First-principles data

| Formula | Symmetry | Case | Functional | Mean density of states in a window of roughly ±0.2 eV centred on EF [states/eV per atom] | Strain energy [meV/atom] | Mean in-plane stress σ∥ (positive = tensile) [GPa] |
|---|---|---|---|---|---|---|
| Nb6CuAsP | P-6 | biaxial ε∥ = +2.4%, (0001) plane | r2SCAN meta-GGA | 0.818 | 13.50 | 5.590 |